free-standing ZrO2 slab (parent phase: polar orthorhombic Pca21, orientation: (101), cation layers: 8), polar axis: c, biaxial strain: -3%, adsorbates per 35 Å² cell: 1 OH⁻ (positive face) + 1 H⁺ (negative face) | r²SCAN+rVV10 (remark: not checked against measurements) | average bond length d_avg of O coordinated to 2 metal atoms at the surface with positive polarization charge: 2.01 Å | mean Bader charge of 2-coordinate oxygen at the positively polarised face: -1.27 e | average bond length d_avg of O coordinated to 3 metal atoms at the surface with positive polarization charge: 2.19 Å | mean Bader charge of 3-coordinate oxygen at the positively polarised face: -1.33 e | average cation–OH bond length for 2-fold coordinated OH on the positive polar surface: 2.23 Å | avg. Bader partial charge of OH (bound to 2 cations, positive polar surface): -0.70 e
free-standing HfO2 slab (parent phase: polar orthorhombic Pca21, orientation: (101), cation layers: 10), bulk P ∥ c, clean slab | r²SCAN+rVV10 (remark: not checked against measurements; it may have no barrier to the lower form; only metastable) | mean cation–O bond length for 2-coordinate O on the negatively polarized surface: 1.98 Å | average Bader charge of O bonded to 2 cations at the negative polar face: -1.24 e | mean cation–O bond length for 3-coordinate O on the negatively polarized surface: 2.12 Å | average Bader charge of O bonded to 3 cations at the negative polar face: -1.30 e
freestanding (011)-oriented nonpolar Pbcn Hf0.5Zr0.5O2 thin film with a thickness of 7 cation layers, clean slab, Hf and Zr on alternating planes, indexed to a 4.9 × 5.7 × 5.2 Å bulk cell | r²SCAN+rVV10 (remark: not checked against measurements) | average metal–oxygen bond distance for O bonded to 2 cations on the side with the lower vacuum level: 1.98 Å | mean net Bader charge of O with 2 nearest-neighbor cations at the face with the lower E_vac: -1.25 e | average metal–oxygen bond distance for O bonded to 3 cations on the side with the lower vacuum level: 2.07 Å | mean net Bader charge of O with 3 nearest-neighbor cations at the face with the lower E_vac: -1.32 e